## monoclinic HfO2, point defect Cd(Hf), net spin moment: 2 μB for charge +2, 1 μB for charge +1
DFT (r2SCAN) results
remark: the same atoms are lower as another defect; one charge would lose its carrier to a band; depends on the cell's size; the host also self-traps holes; such energies were too low in their lab check
vertical photoionization energy (hole release from charge +2): 0.12 eV